First-principles data

YCoAl11 (space group C2/m) / r2SCAN / imaginary part of the dielectric constant due to interband transitions at 0.5 eV: 157 / imaginary part of the dielectric constant due to interband transitions at 0.75 eV: 100 / imaginary part of the dielectric constant due to interband transitions at 1 eV: 72 / imaginary part of the dielectric constant due to interband transitions at 1.25 eV: 56 / imaginary part of the dielectric constant due to interband transitions at 1.5 eV: 42 / imaginary part of the dielectric constant due to interband transitions at 2 eV: 31
C10H11NOS (space group P-1) / r2SCAN+rVV10 shifted to the HSE06 gap / principal refractive index at 589 nm (24° from b): 1.61 / n(589 nm) at 28° from c: 1.86 / refractive index n at 35° from [100] (λ = 589 nm): 1.94
Mg5MoRh6 (space group Immm) / r2SCAN / imaginary part of the dielectric constant due to interband transitions at 0.5 eV: 75 / imaginary part of the dielectric constant due to interband transitions at 0.75 eV: 40 / imaginary part of the dielectric constant due to interband transitions at 1 eV: 35 / imaginary part of the dielectric constant due to interband transitions at 1.25 eV: 29 / imaginary part of the dielectric constant due to interband transitions at 1.5 eV: 26 / imaginary part of the dielectric constant due to interband transitions at 2 eV: 28
trivanadium tetrasulfide (space group P6_3/m) / r2SCAN / unscreened plasma frequency: 0.22 eV / Fermi velocity v_F (rms): 0.72 ×10⁵ m/s / ρ·λ: 796 ×10⁻¹⁶ Ω m² / plasma frequency along the direction where it is lowest: 0.20 eV / Drude plasma energy (maximum over directions): 0.25 eV / ρλ along the most favorable axis: 647 ×10⁻¹⁶ Ω m²
Ti2Bi (space group I4/mmm) / r2SCAN / Ti atomic magnetic moment μ(Ti): 0.41 Bohr magnetons / Bi atomic magnetic moment μ(Bi): -0.06 Bohr magnetons
lucabindiite (KAs4O6Cl) / r2SCAN+rVV10 / average atomic basin volume of potassium from Bader analysis: 20.5 Å³ / average atomic basin volume of arsenic from Bader analysis: 15.7 Å³ / average atomic basin volume of oxygen from Bader analysis: 15.3 Å³ / average atomic basin volume of chlorine from Bader analysis: 32.4 Å³
MgTiO3 (space group P-1) / r2SCAN / magnitude of the Ti quadrupole coupling constant: 19.7 MHz / highest-frequency Ti NQR line: 3.98 MHz
La3Mg3IrPt2 (space group P-62m) / r2SCAN / nearest-neighbour bond length d(Mg–Ir): 2.75 Å / nearest-neighbour bond length d(Mg–Pt): 2.98 Å / nearest-neighbour bond length d(La–Ir): 3.10 Å
GaCmTeO6 (space group P-31c) / r2SCAN / nearest-neighbour bond length d(Te–O): 1.93 Å / nearest-neighbour bond length d(Ga–O): 1.98 Å / shortest Cm–O bond length: 2.39 Å
MgNi2Bi4 (space group Cmcm) / r2SCAN+rVV10 / unscreened plasma frequency: 4.21 eV / Fermi velocity v_F (rms): 6.32 ×10⁵ m/s / ρ·λ: 18.8 ×10⁻¹⁶ Ω m² / plasma frequency along the direction where it is lowest: 3.04 eV / Drude plasma energy (maximum over directions): 4.70 eV / ρλ along the most favorable axis: 15.0 ×10⁻¹⁶ Ω m²
LiTl2USe4 (space group P2/m) / r2SCAN+rVV10 / average net Bader charge per Li atom: 0.90 e / average net Bader charge per Tl atom: 0.55 e / average net Bader charge per U atom: 1.97 e / average net Bader charge per Se atom: -1.00 e
SrLa2As3 (space group P-3m1) / r2SCAN+rVV10 / Sr 4d projected DOS at the Fermi level (states/eV per Sr atom): 0.32 / La 5d projected DOS at the Fermi level (states/eV per La atom): 0.21 / La 4f projected DOS at the Fermi level (states/eV per La atom): 0.16 / As 4s projected DOS at the Fermi level (states/eV per As atom): 0.004 / As 4p projected DOS at the Fermi level (states/eV per As atom): 1.28